Simulation summary

Compound; Space group; Functional; Remark; Result
KLaSe2; No. 194; RS-DDH; -; calculated energy gap 3.46 eV
HfZr2S4Se2; No. 8; MACE-MPA-0+D3(BJ) (machine-learned potential); -; "polycrystalline shear modulus in the Voigt-Reuss-Hill approximation 24.18 GPa; Young's modulus (Voigt–Reuss–Hill average) 60.15 GPa; maximum zone-centre vibrational frequency of the computational cell 309.1 cm⁻¹; mixing energy relative to Hf3S4Se2 and Zr3S4Se2 in the P31m structure -0.612 meV atom⁻¹; νH 0.244"
PtS2Cl2; C2/m; vdW-DF-cx; doubtful; electron band mass 0.51 m₀
Pt5In; P-62m; GGA-PBEsol; without LO-TO splitting; highest optical phonon frequency at Γ 182 cm⁻¹